Calculated properties

formula  space group  theory  result
YNiP  P-6m2  r²SCAN  unscreened plasma frequency 4.15 eV; Fermi velocity v$_{F}$ (rms) 4.96 ×10⁵ m/s; product of resistivity and mean free path 14.9 ×10⁻¹⁶ Ω m²; plasma frequency along the direction where it is lowest 3.68 eV; maximum plasma frequency 4.37 eV; product of resistivity and electron mean free path along the most favourable axis 14.5 ×10⁻¹⁶ Ω m²
GaCrF$_{6}$  R$\bar{3}$  HSE  calculated bandgap 5.31 eV